low quartz (SiO2), boron-phosphorus pair (B_{Si}–P_{Si}), q = 0
functional: r2SCAN
QTAIM charge of a single O atom 0.7 Å away from the defect centre: -1.47 e
QTAIM charge of a single O atom 2.1 Å away from the defect centre: -1.61 e
average Bader charge of 2 O atoms 2.4 Å from the defect center: -1.60 e
QTAIM charge of a single O atom 2.5 Å away from the defect centre: -1.61 e
QTAIM charge of a single O atom 2.8 Å away from the defect centre: -1.58 e
QTAIM charge of a single O atom 3.0 Å away from the defect centre: -1.60 e

amorphous-phase ZrO2, one Ne atom, TS geometry at one supercell's bottleneck, ringed by 4 Zr and 4 O atoms and centred 1.56 Å from the nearest atom of the empty host, with a closest Ne–O contact of 2.07 Å
functional: r2SCAN+rVV10
remark: a learned potential made the glass
neon partial charge from Bader analysis: -0.05 e
largest shift in position of a host atom: 0.63 Å
glass strain energy: 1.17 eV

aqueous-phase reaction between HF and Ge(OH)3(NHGeH3) forming GeH3(NH2) and GeF(OH)3, undissociated solutes at 1 mol L⁻¹ in pure water, no explicit solvent molecules
functional: LC-ωPBE-D3(BJ)/SMD//B3LYP-D4
remark: checked against only a few measurements; the continuum hydrates HF too weakly
free-energy change ΔG from reactants to products at 25 °C: -32.5 kJ mol⁻¹

lanthanum-doped wurtzite GaN (8.33% of cation sites), (0001) thin film, -1% epitaxial strain, one Ga44La4N48 SQS supercell, lowest unconstrained path found for ferroelectric switching of 48 f.u.
functional: PBEsol
remark: not checked against measurements
polarization switching barrier: 82.7 meV per formula unit